Computed values

Crystal & Symmetry & Functional & Elastic-constant Debye temperature T$_D$ [K] \\
\hline
Bi$_2$CdBa$_2$ & Cmc2$_1$ & SevenNet-l3i5 (machine-learned potential) & 94.44 \\